Bi3S3Te2 in I4/mmm, no. 139 by HSEsol -> calculated VBM–CBM gap 0.0 eV
Al2NiZn3La2 in P3m1, no. 156 by PBEsol+DMFT -> calculated VBM–CBM gap 0.0 eV